Calculations on the reaction SiH4(g) → SiH3* + H* (dissociative adsorption; SiH3 goes to the C atom and H to the Si atom) at an atom of a step's edge and the lower terrace's nearest (bare C and bare Si) on otherwise H-covered 4H-SiC(0001) with bilayer steps (2.62 nm² cell) with r2SCAN+rVV10 (remark: not checked against measurements) yield an energy of adsorption before reaction, with negative values for bound states of -0.21 eV and an E_rxn (product vs. separated reactants) of -3.27 eV.
With ωB97M-V//r2SCAN+rVV10, we obtain for the reaction O-H* + SiH2(NHtBu)2 → O-SiH2(NHtBu)* + tBuNH2 (first ligand exchange) on α-cristobalite SiO₂(101) surface with a single-silanol density of 4.9 nm⁻² (1.63 nm² surface cell) (remark: not checked against measurements) an energy of adsorption before reaction, with negative values for bound states of -1.12 eV, a reaction energy after desorption of the gaseous product, relative to the separated reactants of -1.16 eV, a product-complex energy relative to the separated reactants (products adsorbed, not yet desorbed) of -1.68 eV and a desorption energy of the gaseous product of 0.52 eV.
With r2SCAN+rVV10, we obtain for the etch step (*Ge)3GeCl + H2O(g) → (*Ge)3Ge(OH) + HCl(g) (H2O replacing Cl) on Ge(111), with one Cl on each top Ge atom (1.25 nm² cell) (remark: not checked against measurements) an energy change on adsorption of the intact reactant (negative if bound) of -0.14 eV, a relative energy of the separated products (separated reactants = 0) of 0.52 eV, an adsorbed product complex energy with respect to the isolated reactants of 0.25 eV and a desorption energy of the gas-phase product of 0.27 eV.
With HSE06-D3(BJ)//r2SCAN+rVV10 with a ωB97M-V cluster correction, we obtain for the etch step (*Si)3SiCl + HF(g) → (*Si)3SiF + HCl(g) (HF replacing Cl) on slab of Si(111) whose top-layer atoms are each capped with one Cl (1.15 nm² surface cell) (remark: not checked against measurements) an energy change on adsorption of the intact reactant (negative if bound) of -0.13 eV, a relative energy of the separated products (separated reactants = 0) of -0.12 eV, an adsorbed product complex energy with respect to the isolated reactants of -0.32 eV and a desorption energy of the gas-phase product of 0.20 eV.
With HSE06-D3(BJ)//r2SCAN+rVV10, we obtain for the reaction SiH3CH3(g) → SiH2CH3* + H* (dissociative adsorption; SiH2CH3 goes to the Si atom and H to the Ga atom) at the two atoms of one dimer (bare Si and bare Ga) on clean (001) surface of silicon with 2×1 periodicity (2.36 nm² surface cell) (remark: not checked against measurements) an energy of adsorption before reaction, with negative values for bound states of -0.68 eV and an E_rxn (product vs. separated reactants) of -1.46 eV.
With rev-vdW-DF2//r2SCAN+rVV10, we obtain for the reaction O-H* + GaMe3 → O-GaMe2* + CH4 (first ligand exchange) on hydroxylated β-Ga2O3(010), with 5.8 terminal OH and 5.8 bridging OH per nm² (1.37 nm² cell) (remark: not checked against measurements) an energy of adsorption before reaction, with negative values for bound states of -0.87 eV, a reaction energy after desorption of the gaseous product, relative to the separated reactants of -1.78 eV, a product-complex energy relative to the separated reactants (products adsorbed, not yet desorbed) of -1.94 eV and a desorption energy of the gaseous product of 0.16 eV.
With rev-vdW-DF2//r2SCAN+rVV10, we obtain for the etch step *Hf + *OH + HBr(g) → *Hf-Br + H2O(g) (HBr turning OH into H2O; once the site has reacted with 1 HBr) on clean monoclinic HfO₂(1̄11) surface (1.31 nm² surface cell) (remark: not checked against measurements) an energy of adsorption before the reaction step (negative if bound) of -0.42 eV and a final-state energy before desorption, relative to the separated reactants of -0.72 eV.
With r2SCAN+rVV10, we obtain for the etch step HF(g) → F (on 1 Al) + H (on 1 O) (HF splitting its H-F bond, starting over Al and O) on OH-covered amorphous Al₂O₃ (7.2 nm⁻²) (1.11 nm² surface cell) (remark: not checked against measurements; one patch of a glass that a learned potential made; the surface is metastable, as it has a lower form) an energy of adsorption before the reaction step (negative if bound) of -0.99 eV, a product energy with respect to the separated reactants of -1.06 eV and an energy change for the same dissociation on going from isolated reactants to the most stable product identified (whose bonding need not match the equation) of -1.33 eV.
Calculations on the reaction WCl5 → WCl4* + Cl* (dissociative adsorption) on clean (111) surface of Ir (1.02 nm² surface cell) with r2SCAN+rVV10 (remark: not checked against measurements) yield an energy of adsorption before reaction, with negative values for bound states of -3.77 eV and an E_rxn (product vs. separated reactants) of -3.97 eV.
With r2SCAN+rVV10, we obtain for the reaction BH3(g) → BH2* + H* (dissociative adsorption; BH2 goes to the Si atom and H to the Ge atom) at the two atoms of one dimer (bare Si and bare Ge) on clean Si₀.₅Ge₀.₅(001)-(2×1), coherently strained to the Si lattice constant (−2.0%) (2.36 nm² surface cell) (remark: not checked against measurements; one random arrangement of the alloy) an energy of adsorption before reaction, with negative values for bound states of -1.81 eV and an E_rxn (product vs. separated reactants) of -1.80 eV.
Calculations on the reaction MoO2Cl2 → MoO2Cl* + Cl* (dissociative adsorption) on clean InP(110) (1.47 nm² surface cell) with HSE06-D3(BJ)//r2SCAN+rVV10 (remark: not checked against measurements) yield an energy of adsorption before reaction, with negative values for bound states of -1.76 eV and an E_rxn (product vs. separated reactants) of -2.17 eV.
Calculations on the reaction SiH4(g) → SiH3* + H* (dissociative adsorption; SiH3 goes to the Sb atom and H to the Si atom) at the two atoms of one dimer (bare Si and bare Sb) on clean (001) surface of silicon with 2×1 periodicity (2.36 nm² surface cell) with HSE06-D3(BJ)//r2SCAN+rVV10 (remark: not checked against measurements; its electronic state is in doubt) yield an energy of adsorption before reaction, with negative values for bound states of -0.28 eV and a reaction energy at the most stable site found, from separated reactants to product of -0.86 eV.
With rev-vdW-DF2//r2SCAN+rVV10, we obtain for the reaction O-H* + MoO2Cl2 → O-MoO2Cl* + HCl (first ligand exchange) on hydroxylated bixbyite In2O3(111), with 3.4 bridging OH per nm² (1.78 nm² cell) (remark: not checked against measurements; a more strongly bound state lies off this path) an energy of adsorption before reaction, with negative values for bound states of -1.58 eV.
Calculations on the ligand transfer F* + TiCl4 → Cl* + TiFCl3, which hands Cl to the added Al atom (originally bonded to 5 F) on α-AlF₃ (011̄2) surface with one additional AlF₃ unit on it (1.92 nm² surface cell) with r2SCAN+rVV10 (remark: not checked against measurements) yield an energy of adsorption before the reaction step (negative if bound) of -1.65 eV, a ΔEr from isolated reactants to desorbed products of 0.10 eV, a final-state energy before desorption, relative to the separated reactants of -1.71 eV and a product desorption energy of 1.81 eV.
Calculations on the ligand transfer O* + SO2Cl2 → O-SO2Cl* + Cl*, which hands Cl to a top Ti atom (originally bonded to 5 O) on bare rutile TiO2(110) (1.15 nm² cell) with r2SCAN+rVV10 (remark: not checked against measurements; sensitive to the slab's thickness) yield an energy of adsorption before the reaction step (negative if bound) of -1.00 eV and a product energy with respect to the separated reactants of -2.36 eV.
With HSE06-D3(BJ)//r2SCAN+rVV10, we obtain for the reaction O-Ti(OiPr)3* + H2O → O-Ti(OH)(OiPr)2* + iPrOH (co-reactant's ligand exchange; following O-H* + Ti(OiPr)4 → O-Ti(OiPr)3* + iPrOH; the grafted Ti is bonded to one O and one OH of the surface) on a-InGaZnO₄ surface, OH coverage 6.9 nm⁻² (1.16 nm² surface cell) (remark: not checked against measurements; one patch of a glass that a learned potential made) an energy of adsorption before reaction, with negative values for bound states of -0.96 eV, a reaction energy after desorption of the gaseous product, relative to the separated reactants of 0.10 eV, a best-site reaction energy including product desorption, from separated reactants to separated products (best of the sites found) of 0.06 eV, a product-complex energy relative to the separated reactants (products adsorbed, not yet desorbed) of -0.50 eV and a desorption energy of the gaseous product of 0.60 eV.
Calculations on the etch step CHF3(g) → CF2 (near the surface, with no covalent bond to it) + F (on 1 Sn) + H (on 1 O) (CHF3 breaking its C-F bond) on bare rutile SnO2(110) (1.29 nm² cell) with HSE06-D3(BJ)//r2SCAN+rVV10 (remark: not checked against measurements; sensitive to the slab's thickness) yield an energy change on adsorption of the intact reactant (negative if bound) of -0.61 eV.
Calculations on the reaction N-H* + Hf(OMe)4 → N-Hf(OMe)3* + MeOH (first ligand exchange) on β-Si₃N₄(0001) surface with 6.0 NH₂/nm² and 6.0 NH/nm² (1.50 nm² surface cell) with rev-vdW-DF2//r2SCAN+rVV10 (remark: not checked against measurements) yield an energy of adsorption before reaction, with negative values for bound states of -1.01 eV, a reaction energy after desorption of the gaseous product, relative to the separated reactants of 0.20 eV, a best-site reaction energy including product desorption, from separated reactants to separated products (best of the sites found) of -0.16 eV, a product-complex energy relative to the separated reactants (products adsorbed, not yet desorbed) of -0.54 eV and a desorption energy of the gaseous product of 0.74 eV.
Calculations on the reaction NH3(g) + H* → NH2* + H2(g) (exchange with a surface group; the molecule's H atom bonds to the surface group's H atom, and the rest of the molecule stays on the surface) at a surface Ga atom on otherwise bare GaN(101̄0) (1.32 nm² surface cell) with ωB97M-V//r2SCAN+rVV10 (remark: not checked against measurements) yield an energy of adsorption before reaction, with negative values for bound states of -1.70 eV, a reaction energy after desorption of the gaseous product, relative to the separated reactants of -0.18 eV, a product-complex energy relative to the separated reactants (products adsorbed, not yet desorbed) of -0.35 eV and a desorption energy of the gaseous product of 0.17 eV.
With RPBE//r2SCAN+rVV10, we obtain for the reaction OH* + aniline → NHPh* + H2O (surface group's replacement) on bixbyite Y₂O₃(111) ALD starting surface with 3.1 bridging hydroxyls (OH) per nm² (1.94 nm² surface cell) (remark: not checked against measurements) an energy of adsorption before reaction, with negative values for bound states of 0.04 eV and a best-site reaction energy including product desorption, from separated reactants to separated products (best of the sites found) of 1.21 eV.
With r2SCAN+rVV10, we obtain for the reaction AsH2C(CH3)3(g) → AsHC(CH3)3* + H* (dissociative adsorption; AsHC(CH3)3 goes to the Ga atom and H to the As atom) at a threefold atom at the trench's edge and the dimer atom that it bears (bare Ga and bare As) on clean GaAs(001)-(2×4)β2 (2.55 nm² surface cell) (remark: not checked against measurements) an energy of adsorption before reaction, with negative values for bound states of -1.16 eV and an E_rxn (product vs. separated reactants) of -0.90 eV.
With HSE06-D3(BJ)//r2SCAN+rVV10, we obtain for the reaction NH2(g) + H* → NH3(g) (abstraction by a radical) at a surface Al atom on hydrogen-terminated AlN(0001) surface (75% H coverage of the top-layer atoms, lateral cell area 1.00 nm²) (remark: not checked against measurements) an energy of adsorption before reaction, with negative values for bound states of -2.42 eV, a reaction energy after desorption of the gaseous product, relative to the separated reactants of -1.12 eV, a product-complex energy relative to the separated reactants (products adsorbed, not yet desorbed) of -3.79 eV and a desorption energy of the gaseous product of 2.67 eV.
With HSE06-D3(BJ)//r2SCAN+rVV10, we obtain for the ligand transfer Cl* + HI → I* + HCl, which hands I to a top Ni atom (originally bonded to 5 Cl) on NiCl₂(101̄4) (1.44 nm² surface cell) (remark: not checked against measurements) an energy of adsorption before the reaction step (negative if bound) of -0.44 eV, a ΔEr from isolated reactants to desorbed products of -0.21 eV, a final-state energy before desorption, relative to the separated reactants of -0.47 eV and a product desorption energy of 0.27 eV.
Calculations on the ligand transfer F* + BCl3 → Cl* + BFCl2, which hands Cl to a top In atom (originally bonded to 6 F; already with 1 Cl in place of as many F) on InF3(01-12) (1.17 nm² cell) with ωB97M-V//r2SCAN+rVV10 (remark: not checked against measurements) yield an energy of adsorption before the reaction step (negative if bound) of -1.28 eV, a ΔEr from isolated reactants to desorbed products of -0.61 eV, a final-state energy before desorption, relative to the separated reactants of -2.06 eV and a product desorption energy of 1.45 eV.